formula & symmetry & system & theory & remark & result \\
\hline
Ti$_2$CoNiSi$_2$ & R3m & (0001) biaxial strain, ε$_∥$ = +3%, ε$_⊥$ = 0 & r2SCAN+rVV10 & - & strain energy E$_s$ 27.04 meV/atom; average in-plane stress (tensile positive) 9.343 GPa \\
MnCoNi14 & Amm2 & -2.4% uniaxial strain along [010] & MEAM (force field) & - & strain energy E$_s$ 5.431 meV/atom; longitudinal stress in uniaxial tension (+) or compression (−) -6.875 GPa \\
Lu$_2$Br$_5$ & P2$_1$/m & uniaxial [010] strain of +3% & r2SCAN+D3(BJ) & - & strain energy E$_s$ 4.916 meV/atom; longitudinal stress in uniaxial tension (+) or compression (−) 1.779 GPa \\
BaNbS$_3$ & Pm$\bar{3}$m & (001) biaxial strain, ε$_∥$ = +1.5%, ε$_⊥$ = 0 & PET-MAD-S 1.6 (machine-learned potential) & - & strain energy E$_s$ 5.830 meV/atom; average in-plane stress (tensile positive) 2.570 GPa \\
Al$_4$Se$_4$TeS & Pmm2 & (100) biaxial strain, ε = -1.5% & GGA-PBEsol & - & strain energy E$_s$ 2.520 meV/atom; average in-plane stress (tensile positive) -0.942 GPa \\
SbSe$_2$ & C2/m & (001) biaxial strain, ε = +2% & PET-OMat-S+D3(BJ) (machine-learned potential) & - & strain energy E$_s$ 3.482 meV/atom; average in-plane stress (tensile positive) 0.980 GPa \\
Ba$_3$Ga$_2$Ge$_2$ & Immm & (001) biaxial strain, ε$_∥$ = +2.4%, ε$_⊥$ = 0 & MACE-MPA-0 (machine-learned potential) & - & strain energy E$_s$ 8.609 meV/atom; average in-plane stress (tensile positive) 1.723 GPa \\
Ga$_2$AlAs$_3$ & I$\bar{4}$m2 & (001) biaxial strain, ε = -1.2% & MS2 & - & strain energy E$_s$ 2.517 meV/atom; average in-plane stress (tensile positive) -1.597 GPa \\
chalcopyrite ZnSnAs2 & I-42d & +0.75% biaxial strain in the (001) plane & GGA-PBEsol & - & strain energy E$_s$ 0.646 meV/atom; average in-plane stress (tensile positive) 0.626 GPa \\
In$_2$TiF$_6$ & P$\bar{3}$m1 & +2.4% uniaxial deformation along [1$\bar{1}$00], cell otherwise fixed & r²SCAN & - & strain energy E$_s$ -0.044 meV/atom; longitudinal stress in uniaxial tension (+) or compression (−) 0.577 GPa \\
TiTa$_4$Fe$_5$ & P4/mmm & (001) biaxial strain, ε = +2.4% & PET-OMat-S (machine-learned potential) & - & strain energy E$_s$ 12.99 meV/atom; average in-plane stress (tensile positive) 6.191 GPa \\
Cd$_3$Zn$_2$Se$_3$Te$_2$ & Cm & uniaxial [100] strain of -2.25% & r²SCAN & - & strain energy E$_s$ 2.893 meV/atom; longitudinal stress in uniaxial tension (+) or compression (−) -1.348 GPa \\
Ag$_2$Te$_3$ & Fdd2 & sheared by +5.4% between the [001] and [100] axes & PET-OMAD-S (machine-learned potential) & - & strain energy E$_s$ 3.962 meV/atom; σ$_{shear}$ 0.816 GPa \\
V$_5$Ru$_2$Fe & I4/mmm & uniaxial [001] strain of -2% & MACE-MPA-0 (machine-learned potential) & - & strain energy E$_s$ 3.938 meV/atom; longitudinal stress in uniaxial tension (+) or compression (−) -4.691 GPa \\
Ba$_3$Mg$_6$Pt$_3$Ag$_2$Au & Fmm2 & (010) biaxial strain, ε = -1.5% & GGA-PBEsol & - & strain energy E$_s$ 2.988 meV/atom; average in-plane stress (tensile positive) -1.403 GPa \\
ordered Ga$_{0.8}$Al$_{0.2}$As & I$\bar{4}$ & (001) biaxial strain, ε = +1% & GFN1-xTB (tight binding) & - & strain energy E$_s$ 1.091 meV/atom; average in-plane stress (tensile positive) 0.743 GPa \\
La2Mo4O15 & P21/c & +0.5% biaxial strain in the (001) plane & r²SCAN & - & strain energy E$_s$ 0.195 meV/atom; average in-plane stress (tensile positive) 0.446 GPa \\
LiH$_3$O$_2$ & C2/m & (001) biaxial strain, ε$_∥$ = +1.5%, ε$_⊥$ = 0 & r2SCAN+D3(BJ) & - & strain energy E$_s$ 0.113 meV/atom; average in-plane stress (tensile positive) 1.349 GPa \\
LiSc2BiO6 & R3 & -2.25% biaxial strain in the (0001) plane, other dimensions held & HSE & doubtful: two programs disagree under PBEsol & strain energy E$_s$ 13.77 meV/atom \\
Ge & P43212 & -1.5% biaxial strain in the (100) plane & PET-OMat-S (machine-learned potential) & - & strain energy E$_s$ 3.574 meV/atom; average in-plane stress (tensile positive) -1.867 GPa \\
Zr3Fe2Cu & Cmmm & +1% biaxial strain in the (001) plane & EAM (force field) & - & strain energy E$_s$ 1.235 meV/atom; average in-plane stress (tensile positive) 1.230 GPa \\
wurtz-stannite MgCu$_2$SiSe$_4$ & - & uniaxial [010] strain of +1% & CHGNet 0.3.0 (machine-learned potential) & - & strain energy E$_s$ 0.152 meV/atom; longitudinal stress in uniaxial tension (+) or compression (−) 0.212 GPa \\
ordered Si$_{2.5}$Ge$_{0.5}$C$_2$ & Imm2 & uniaxial [100] strain of +2% & PET-MAD-S 1.6 (machine-learned potential) & - & strain energy E$_s$ 4.196 meV/atom; longitudinal stress in uniaxial tension (+) or compression (−) 5.630 GPa \\
beta-magnesium pyrovanadate & - & (001) biaxial strain, ε$_∥$ = +3%, ε$_⊥$ = 0 & PET-OMAD-S (machine-learned potential) & - & strain energy E$_s$ 13.52 meV/atom; average in-plane stress (tensile positive) 5.451 GPa \\
Ir$_5$CuAl$_4$ & P4/mmm & (001) biaxial strain, ε = -1% & MACE-MPA-0 (machine-learned potential) & - & strain energy E$_s$ 2.943 meV/atom; average in-plane stress (tensile positive) -3.455 GPa \\
Rb$_2$SBr$_4$ & I4/mmm & sheared by +1.5% between the [100] and [001] axes & GGA-PBEsol & - & strain energy E$_s$ 0.163 meV/atom; σ$_{shear}$ 0.096 GPa \\
BeCaO$_2$ & I$\bar{4}$2d & (001) biaxial strain, ε = +1.5% & vdW-DF3-opt1 & - & strain energy E$_s$ 3.567 meV/atom; average in-plane stress (tensile positive) 3.953 GPa \\
stannite-type Cu$_2$CdGeTe$_4$ & - & (001) biaxial strain, ε = +2.4% & PET-OMAD-S (machine-learned potential) & - & strain energy E$_s$ 5.342 meV/atom; average in-plane stress (tensile positive) 1.241 GPa \\
Cd$_2$Zr$_3$O$_8$ & C2/m & (010) biaxial strain, ε = +1% & PET-MAD-S 1.6 (machine-learned potential) & - & strain energy E$_s$ 1.833 meV/atom; average in-plane stress (tensile positive) 2.100 GPa \\
SrAg2SnS3Se & P1 & -1.5% uniaxial strain along [010] & optPBE-vdW & - & strain energy E$_s$ 0.581 meV/atom; longitudinal stress in uniaxial tension (+) or compression (−) -0.444 GPa \\
Ti$_2$Cu$_3$ & I4/mmm & sheared by +2.25% between the [001] and [100] axes & PET-OMat-S (machine-learned potential) & - & strain energy E$_s$ 1.632 meV/atom; σ$_{shear}$ 1.667 GPa \\
stannite-type copper cadmium tin selenide & - & uniaxial [100] strain of -3% & r²SCAN & - & strain energy E$_s$ 2.423 meV/atom; longitudinal stress in uniaxial tension (+) or compression (−) -1.009 GPa \\